Computed values

* MnAuO2 in C2/m, No. 12: r²SCANh computed electronic band gap 1.09 eV
* (11-21) Fe2P-type Pt2Ge surface: r²SCAN (remark: on the first side of (11−21), next to Pt) E_FS(CH4 dissociation, adjacent fragments, r²SCAN) -0.07 eV